Calculated properties

- amorphous In-Ga-Zn oxide (In:Ga:Zn = 1:4:1), Ga atom (neighbours O at 1.84, 1.85 and 1.85 Å; nearest metal Ga at 3.06 Å; 1.69 Å from the defect) with the most spin in its sphere at an O vacancy with one H 4.3 Å away (charge 0; as H on metal; the missing O was bonded to 3 Ga; the metals nearest to the vacant site are Ga at 1.7 Å, Zn at 2.0 Å, In at 2.1 Å, Ga at 3.1 Å and Zn at 3.4 Å): HSE06 on r2SCAN geometries (remark: a learned potential made the glass; this form is never the stable one in HSE06) s-like net spin within the atom's PAW radius 0.094 electrons, p-orbital spin population in the atom's PAW sphere 0.108 electrons, d spin density integrated over the atom's PAW sphere 0.009 electrons
- a-GaZnO (Ga:Zn = 1:5), Zn atom (neighbours O at 1.92, 1.96, 1.99 and 2.10 Å; nearest metal Zn at 2.77 Å; 4.54 Å from the defect) at an O vacancy with one H 3.4 Å away (charge 0; as H on metal; the missing O was bonded to 1 Ga and 3 Zn; the metals nearest to the vacant site are Ga at 1.6 Å, Zn at 1.9 Å, Zn at 2.4 Å, Zn at 2.5 Å and Zn at 3.3 Å): HSE06 on r2SCAN geometries (remark: a learned potential made the glass; the structure isn't a minimum in HSE06; this form is never the stable one in HSE06) s-like net spin within the atom's PAW radius 0.002 electrons, p-orbital spin population in the atom's PAW sphere 0.003 electrons, d spin density integrated over the atom's PAW sphere 0.002 electrons
- amorphous mixed oxide of indium, gallium and zinc in the atomic proportions 1:2:1, O atom (neighbours Ga at 1.94 Å (which has 5 O), Zn at 2.02 Å (4 O), Ga at 2.03 Å (4 O), In at 2.31 Å (4 O); 1.83 Å from the defect) at an O vacancy with one H 3.8 Å away (charge 0; as H on metal; the missing O was bonded to 1 In and 2 Ga; the metals nearest to the vacant site are In at 1.5 Å, Ga at 1.8 Å, Zn at 2.3 Å, Ga at 2.8 Å and Zn at 3.7 Å): DFT (r2SCAN) (remark: a learned potential made the glass; this form is never the stable one in HSE06) s-like net spin within the atom's PAW radius 0.005 electrons, p-orbital spin population in the atom's PAW sphere 0.071 electrons
- amorphous Ga-Zn oxide (Ga:Zn = 5:1), Ga atom (neighbours O at 1.79, 1.79 and 1.83 Å; nearest metal Ga at 2.73 Å; 1.98 Å from the defect) at an O vacancy with one H 2.2 Å away (charge 0; as H on metal; the missing O was bonded to 2 Ga and 1 Zn; the metals nearest to the vacant site are Ga at 1.8 Å, Ga at 2.0 Å, Zn at 2.4 Å, Ga at 3.1 Å and Ga at 3.1 Å): LAK on r2SCAN geometries (remark: a learned potential made the glass; this form is never the stable one in HSE06) s-like net spin within the atom's PAW radius 0.028 electrons, p-orbital spin population in the atom's PAW sphere 0.076 electrons, d spin density integrated over the atom's PAW sphere 0.020 electrons
- amorphous InGaZnO4 of low density (4.75 g/cm³), In atom (neighbours O at 2.07, 2.10, 2.11, 2.23, 2.41 and 2.54 Å; nearest metal In at 3.13 Å; 5.54 Å from the defect) at an O vacancy holding one H (charge 0; as H on metal; the missing O was bonded to 3 In; nearest metals In at 2.3 Å, In at 2.3 Å, In at 3.0 Å, Zn at 3.2 Å and Ga at 3.2 Å): HSE06 on r2SCAN geometries (remark: a learned potential made the glass; this form is never the stable one in HSE06) s-like net spin within the atom's PAW radius 0.003 electrons, p-orbital spin population in the atom's PAW sphere -0.001 electrons, d spin density integrated over the atom's PAW sphere 0.000 electrons
- amorphous mixed oxide of indium, gallium and zinc in the atomic proportions 1:3:6, Zn atom (neighbours O at 1.93, 1.98 and 2.04 Å; nearest metal Zn at 2.80 Å; 1.58 Å from the defect) at an O vacancy with one H 2.4 Å away (charge 0; as H on metal; the missing O was bonded to 1 Ga and 2 Zn; the metals nearest to the vacant site are Zn at 1.6 Å, Ga at 1.8 Å, Ga at 2.7 Å, Zn at 2.9 Å and Zn at 3.4 Å): LAK on r2SCAN geometries (remark: a learned potential made the glass; this form is never the stable one in HSE06) s-like net spin within the atom's PAW radius 0.070 electrons, p-orbital spin population in the atom's PAW sphere 0.061 electrons, d spin density integrated over the atom's PAW sphere -0.002 electrons
- amorphous mixed oxide of indium, gallium and zinc in the atomic proportions 5:1:6, O atom (neighbours In at 2.05 Å (which has 3 O), In at 2.10 Å (6 O), In at 2.19 Å (6 O); 3.58 Å from the defect) at an O vacancy with one H 2.7 Å away (charge 0; as H on metal; the missing O was bonded to 2 In and 2 Zn; the metals nearest to the vacant site are In at 2.0 Å, Zn at 2.0 Å, In at 2.2 Å, Zn at 2.7 Å and Ga at 3.6 Å): HSE06 on r2SCAN geometries (remark: a learned potential made the glass; this form is never the stable one in HSE06) s-like net spin within the atom's PAW radius 0.005 electrons, p-orbital spin population in the atom's PAW sphere 0.066 electrons
- a-GaZnO (Ga:Zn = 2:1), O atom (neighbours Ga at 1.83 Å (which has 4 O), Ga at 1.86 Å (3 O), Zn at 2.09 Å (5 O); 3.73 Å from the defect) at an O vacancy holding one H (charge 0; as H on metal; the missing O was bonded to 2 Ga and 1 Zn; nearest metals Ga at 1.8 Å, Ga at 2.0 Å, Zn at 2.4 Å, Ga at 3.6 Å and Ga at 3.6 Å): DFT (r2SCAN) (remark: a learned potential made the glass; it may ionize in a larger cell; this form is never the stable one in HSE06) s-like net spin within the atom's PAW radius 0.009 electrons, p-orbital spin population in the atom's PAW sphere 0.055 electrons
- amorphous mixed oxide of indium, gallium and zinc in the atomic proportions 2:1:3, O atom (neighbours Zn at 1.89 Å (which has 4 O), Zn at 1.91 Å (4 O), In at 2.19 Å (6 O), Zn at 2.45 Å (5 O); 3.4 Å from the defect) at an O vacancy holding one H (charge 0; as H on metal; the missing O was bonded to 1 In and 2 Zn; nearest metals Zn at 1.9 Å, In at 2.2 Å, Zn at 2.2 Å, In at 2.8 Å and Zn at 3.1 Å): HSE06 on r2SCAN geometries (remark: a learned potential made the glass; it may ionize in a larger cell; this form is never the stable one in HSE06) s-like net spin within the atom's PAW radius 0.004 electrons, p-orbital spin population in the atom's PAW sphere 0.036 electrons
- amorphous mixed oxide of indium, gallium and zinc in the atomic proportions 3:2:1, Zn atom (neighbours O at 1.87, 1.91 and 2.06 Å; nearest metal Ga at 2.66 Å; 1.68 Å from the defect) at an O vacancy with one H 3.4 Å away (charge 0; as H on metal; the missing O was bonded to 1 Ga and 3 Zn; the metals nearest to the vacant site are Zn at 1.7 Å, Ga at 1.8 Å, Zn at 2.0 Å, In at 3.2 Å and Ga at 3.5 Å): DFT (r2SCAN) (remark: a learned potential made the glass; this form is never the stable one in HSE06) s-like net spin within the atom's PAW radius 0.033 electrons, p-orbital spin population in the atom's PAW sphere 0.048 electrons, d spin density integrated over the atom's PAW sphere 0.022 electrons
- amorphous mixed oxide of indium, gallium and zinc in the atomic proportions 2:1:1, In atom (neighbours O at 2.11, 2.11, 2.11, 2.16 and 2.17 Å; nearest metal In at 3.06 Å; 4.85 Å from the defect) at an O vacancy with one H 2.0 Å away (charge 0; as H on metal; the missing O was bonded to 2 In and 2 Zn; the metals nearest to the vacant site are In at 2.1 Å, In at 2.2 Å, Zn at 2.2 Å, Zn at 2.4 Å and Zn at 3.4 Å): DFT (r2SCAN) (remark: a learned potential made the glass; it may ionize in a larger cell; this form is never the stable one in HSE06) s-like net spin within the atom's PAW radius 0.004 electrons, p-orbital spin population in the atom's PAW sphere 0.001 electrons, d spin density integrated over the atom's PAW sphere 0.000 electrons
- amorphous mixed oxide of indium, gallium and zinc in the atomic proportions 1:1:2, O atom (neighbours Ga at 1.87 Å (which has 4 O), Zn at 1.90 Å (3 O), In at 2.25 Å (6 O); 3.27 Å from the defect) at an O vacancy holding one H (charge 0; as H on metal; the missing O was bonded to 1 In, 1 Ga and 2 Zn; nearest metals In at 1.6 Å, Zn at 2.3 Å, Zn at 2.4 Å, Ga at 2.4 Å and Ga at 3.5 Å): DFT (r2SCAN) (remark: a learned potential made the glass; this form is never the stable one in HSE06) s-like net spin within the atom's PAW radius 0.003 electrons, p-orbital spin population in the atom's PAW sphere 0.059 electrons
- amorphous mixed oxide of indium, gallium and zinc in the atomic proportions 4:1:1, O atom (neighbours Zn at 1.97 Å (which has 4 O), In at 2.09 Å (5 O), In at 2.09 Å (3 O); 3.5 Å from the defect) at an O vacancy with one H 4.2 Å away (charge 0; as H on metal; the missing O was bonded to 1 In and 2 Ga; the metals nearest to the vacant site are In at 1.9 Å, Zn at 2.0 Å, In at 2.4 Å, In at 2.5 Å and Ga at 3.4 Å): LAK on r2SCAN geometries (remark: a learned potential made the glass; the structure isn't a minimum in HSE06; this form is never the stable one in HSE06) s-like net spin within the atom's PAW radius 0.004 electrons, p-orbital spin population in the atom's PAW sphere 0.065 electrons
- a-InZnO (In:Zn = 5:1), O atom (neighbours In at 2.15 Å (which has 6 O), In at 2.18 Å (4 O), In at 2.20 Å (5 O), In at 2.22 Å (6 O); 3.3 Å from the defect) at an O vacancy with one H 2.5 Å away (charge 0; as H on metal; the missing O was bonded to 3 In and 1 Zn; the metals nearest to the vacant site are In at 2.0 Å, In at 2.4 Å, In at 2.5 Å, In at 2.5 Å and Zn at 3.7 Å): LAK on r2SCAN geometries (remark: a learned potential made the glass; it may ionize in a larger cell; this form is never the stable one in HSE06) s-like net spin within the atom's PAW radius 0.005 electrons, p-orbital spin population in the atom's PAW sphere 0.045 electrons
- a-GaZnO (Ga:Zn = 1:1), Ga atom (neighbours O at 1.81, 1.85 and 1.86 Å; H at 1.80 Å; nearest metal Zn at 2.86 Å; 1.65 Å from the defect) at an O vacancy holding one H (charge 0; as H on metal; the missing O was bonded to 2 Ga and 1 Zn; nearest metals Ga at 1.7 Å, Ga at 1.9 Å, Zn at 2.3 Å, Zn at 3.0 Å and Zn at 3.3 Å): LAK on r2SCAN geometries (remark: a learned potential made the glass; it may ionize in a larger cell; this form is never the stable one in HSE06) s-like net spin within the atom's PAW radius 0.045 electrons, p-orbital spin population in the atom's PAW sphere 0.049 electrons, d spin density integrated over the atom's PAW sphere 0.010 electrons
- amorphous In-Ga-Zn oxide (In:Ga:Zn = 2:1:2), In atom (neighbours O at 2.10, 2.10, 2.12 and 2.13 Å; nearest metal Zn at 2.77 Å; 2.32 Å from the defect) with the most spin in its sphere at an O vacancy holding one H (charge 0; as H on metal; the missing O was bonded to 2 In and 1 Zn; nearest metals Zn at 1.8 Å, In at 2.2 Å, In at 2.3 Å, Zn at 2.9 Å and Ga at 3.5 Å): LAK on r2SCAN geometries (remark: a learned potential made the glass; it may ionize in a larger cell; this form is never the stable one in HSE06) s-like net spin within the atom's PAW radius 0.079 electrons, p-orbital spin population in the atom's PAW sphere 0.064 electrons, d spin density integrated over the atom's PAW sphere 0.012 electrons
- amorphous In-Ga-Zn oxide (In:Ga:Zn = 3:1:1), Zn atom (neighbours O at 1.93, 2.06, 2.07 and 2.08 Å; nearest metal In at 3.06 Å; 3.12 Å from the defect) at an O vacancy holding one H (charge 0; as H on metal; the missing O was bonded to 2 In and 2 Zn; nearest metals Zn at 1.9 Å, In at 2.3 Å, In at 2.3 Å, Zn at 2.5 Å and Zn at 3.1 Å): LAK on r2SCAN geometries (remark: a learned potential made the glass; it may ionize in a larger cell; this form is never the stable one in HSE06) s-like net spin within the atom's PAW radius 0.017 electrons, p-orbital spin population in the atom's PAW sphere 0.012 electrons, d spin density integrated over the atom's PAW sphere 0.008 electrons
- amorphous In-Ga oxide (In:Ga = 1:5), H atom (neighbours Ga at 1.58 Å (which has 4 O); nearest O at 2.46 and 2.54 Å) at an O vacancy holding one H (charge 0; as H on metal; the missing O was bonded to 3 Ga; nearest metals Ga at 1.8 Å, Ga at 2.1 Å, Ga at 2.1 Å, In at 3.2 Å and Ga at 3.4 Å): HSE06 on r2SCAN geometries (remark: a learned potential made the glass; it may ionize in a larger cell; this form is never the stable one in HSE06) s-like net spin within the atom's PAW radius 0.016 electrons
- a-InZnO (In:Zn = 1:1), O atom (neighbours Zn at 2.00 Å (which has 4 O), In at 2.12 Å (6 O), In at 2.13 Å (3 O), In at 2.25 Å (6 O); 3.93 Å from the defect) at an O vacancy holding one H (charge 0; as H on metal; the missing O was bonded to 2 In and 1 Zn; nearest metals Zn at 1.9 Å, In at 2.1 Å, In at 2.9 Å, In at 3.2 Å and In at 3.4 Å): HSE06 on r2SCAN geometries (remark: a learned potential made the glass; it may ionize in a larger cell; this form is never the stable one in HSE06) s-like net spin within the atom's PAW radius 0.006 electrons, p-orbital spin population in the atom's PAW sphere 0.043 electrons
- amorphous mixed oxide of indium, gallium and zinc in the atomic proportions 1:3:2, In atom (neighbours O at 2.05, 2.11, 2.13 and 2.22 Å; nearest metal Ga at 3.11 Å; 2.06 Å from the defect) at an O vacancy with one H 2.4 Å away (charge 0; as H on metal; the missing O was bonded to 2 In, 1 Ga and 1 Zn; the metals nearest to the vacant site are In at 2.0 Å, In at 2.1 Å, Ga at 2.2 Å, Zn at 2.5 Å and Zn at 3.6 Å): HSE06 on r2SCAN geometries (remark: a learned potential made the glass; this form is never the stable one in HSE06) s-like net spin within the atom's PAW radius 0.027 electrons, p-orbital spin population in the atom's PAW sphere 0.021 electrons, d spin density integrated over the atom's PAW sphere 0.006 electrons